{"compound": "orthorhombic GeTiCSn", "space_group": "Pmm2", "system": "+1% (001) biaxial strain", "method": "DFT-PBE", "distance from C to its farthest first-shell neighbor [Å]": 2.176, "out-of-plane strain normal to (001) [%]": -0.918}
{"compound": "orthorhombic HfTi3CN", "space_group": "Amm2", "system": "uniaxially strained by -3% along [100]", "method": "DFT-PBEsol", "distance from C to its farthest first-shell neighbor [Å]": 2.218, "strain averaged over the two transverse directions [%]": 0.678}
{"compound": "triclinic PbC2O4", "space_group": "P-1", "method": "rev-vdW-DF2", "distance from C to its farthest first-shell neighbor [Å]": 1.276}
{"compound": "orthorhombic Ta4Nb4SiCN4", "space_group": "C222", "method": "DFT-PBEsol", "distance from C to its farthest first-shell neighbor [Å]": 2.230}
{"compound": "monoclinic ThCN", "space_group": "C2/m", "system": "+2% (100) biaxial strain", "method": "DFT (r2SCAN)", "distance from C to its farthest first-shell neighbor [Å]": 1.253}
{"compound": "orthorhombic Si2CGe", "space_group": "Pmn21", "system": "-2.25% (001) biaxial strain", "method": "DFT-PBE", "distance from C to its farthest first-shell neighbor [Å]": 1.983, "out-of-plane strain normal to (001) [%]": 1.845}
{"compound": "orthorhombic WC", "space_group": "Cmcm", "system": "uniaxially strained by -2.4% along [100]", "method": "DFT-PBEsol", "distance from C to its farthest first-shell neighbor [Å]": 2.190, "strain averaged over the two transverse directions [%]": 0.970}
{"compound": "monoclinic NbMoCN", "space_group": "C2", "system": "-2% (001) biaxial strain", "method": "DFT-PBEsol", "distance from C to its farthest first-shell neighbor [Å]": 2.246, "out-of-plane strain normal to (001) [%]": 1.363}
{"compound": "orthorhombic Nb4CN3", "space_group": "Imm2", "method": "DFT-PBEsol", "distance from C to its farthest first-shell neighbor [Å]": 2.220}
{"compound": "orthorhombic GeSiCSn", "space_group": "Pmm2", "system": "at 10 gigapascals", "method": "DFT-PBEsol", "distance from C to its farthest first-shell neighbor [Å]": 1.846, "ΔV/V [%]": -8.929}
{"compound": "Nb2CN", "space_group": "Imm2", "system": "+0.5% biaxial strain in the (001) plane", "method": "DFT-PBE", "distance from C to its farthest first-shell neighbor [Å]": 2.274, "out-of-plane strain normal to (001) [%]": -0.289}
{"compound": "orthorhombic Ge3Si2C", "space_group": "Imm2", "method": "DFT (LDA)", "distance from C to its farthest first-shell neighbor [Å]": 1.874}
{"compound": "monoclinic SnSi4C5", "space_group": "Cm", "system": "uniaxially strained by -1% along [010]", "method": "DFT-PBEsol", "distance from C to its farthest first-shell neighbor [Å]": 2.152, "strain averaged over the two transverse directions [%]": 0.174}
{"compound": "orthorhombic TaNb2CN2", "space_group": "Imm2", "method": "DFT (r2SCAN)", "distance from C to its farthest first-shell neighbor [Å]": 2.195}
{"compound": "monoclinic SnSi3CGe3", "space_group": "Cm", "system": "uniaxially strained by +1.2% along [001]", "method": "DFT-PBE", "distance from C to its farthest first-shell neighbor [Å]": 1.927, "strain averaged over the two transverse directions [%]": -0.237}
{"compound": "Zn6B2C3O3", "space_group": "Pmm2", "system": "at 9 GPa", "method": "DFT-PBE", "distance from C to its farthest first-shell neighbor [Å]": 2.493, "ΔV/V [%]": -11.21}
{"compound": "monoclinic Zr2Nb3C2N3", "space_group": "Cm", "system": "uniaxially strained by +4.5% along [100]", "method": "DFT-PBEsol", "distance from C to its farthest first-shell neighbor [Å]": 2.298, "strain averaged over the two transverse directions [%]": -1.226}
{"compound": "monoclinic TaNb3C2N2", "space_group": "Cm", "system": "uniaxially strained by -2% along [010]", "method": "DFT (LDA)", "distance from C to its farthest first-shell neighbor [Å]": 2.158, "strain averaged over the two transverse directions [%]": 0.774}
{"compound": "orthorhombic Ti8CN3", "space_group": "C222", "system": "at 12 gigapascals", "method": "DFT-PBEsol", "distance from C to its farthest first-shell neighbor [Å]": 2.045, "ΔV/V [%]": -5.612}
{"compound": "cementite-type Co3C", "system": "uniaxially strained by -3.6% along [100]", "method": "DFT-PBEsol", "distance from C to its farthest first-shell neighbor [Å]": 1.962, "strain averaged over the two transverse directions [%]": 1.275}
{"compound": "GeSi9C2", "space_group": "Pm", "system": "+1% uniaxial strain along [100]", "method": "DFT-PBEsol", "distance from C to its farthest first-shell neighbor [Å]": 2.049, "strain averaged over the two transverse directions [%]": -0.337}
{"compound": "Nb2Mo2CN3", "space_group": "P2/m", "system": "-2% uniaxial strain along [010]", "method": "DFT-PBE", "distance from C to its farthest first-shell neighbor [Å]": 2.210, "strain averaged over the two transverse directions [%]": 0.507}
{"compound": "orthorhombic HfNb2CN2", "space_group": "Imm2", "method": "DFT-PBEsol", "distance from C to its farthest first-shell neighbor [Å]": 2.208}
{"compound": "Ta2TiVC4", "space_group": "P2/m", "system": "+3% biaxial strain in the (001) plane", "method": "DFT-PBEsol", "distance from C to its farthest first-shell neighbor [Å]": 2.228, "out-of-plane strain normal to (001) [%]": -1.831}
{"compound": "orthorhombic Ti2Hf3Nb2C7", "space_group": "Imm2", "system": "+0.75% (001) biaxial strain", "method": "DFT-PBEsol", "distance from C to its farthest first-shell neighbor [Å]": 2.297, "out-of-plane strain normal to (001) [%]": -0.390}
{"compound": "orthorhombic C", "space_group": "Fmmm", "system": "uniaxially strained by +1% along [100]", "method": "rev-vdW-DF2", "distance from C to its farthest first-shell neighbor [Å]": 1.433, "strain averaged over the two transverse directions [%]": -0.079}
{"compound": "monoclinic SrC2N2S2", "space_group": "C2/c", "system": "uniaxially strained by -1.6% along [010]", "method": "DFT-PBEsol", "distance from C to its farthest first-shell neighbor [Å]": 1.188, "strain averaged over the two transverse directions [%]": 0.676}
{"compound": "monoclinic Ge6SiC5", "space_group": "Cm", "system": "at 8 gigapascals", "method": "DFT (r2SCAN)", "distance from C to its farthest first-shell neighbor [Å]": 2.174, "ΔV/V [%]": -5.356}
{"compound": "SiC3", "space_group": "Pmm2", "method": "PBE+D3(BJ)", "distance from C to its farthest first-shell neighbor [Å]": 1.684}
{"compound": "SnSi2CGe2", "space_group": "Imm2", "system": "+2.4% uniaxial strain along [010]", "method": "DFT (LDA)", "distance from C to its farthest first-shell neighbor [Å]": 1.886, "strain averaged over the two transverse directions [%]": -0.562}
{"compound": "monoclinic Si4C", "space_group": "C2/m", "system": "at 6 gigapascals", "method": "DFT-PBEsol", "distance from C to its farthest first-shell neighbor [Å]": 1.932, "ΔV/V [%]": -5.040}
{"compound": "Ge3C", "space_group": "P2/m", "system": "+1.2% biaxial strain in the (001) plane", "method": "DFT (r2SCAN)", "distance from C to its farthest first-shell neighbor [Å]": 1.508, "out-of-plane strain normal to (001) [%]": -0.789}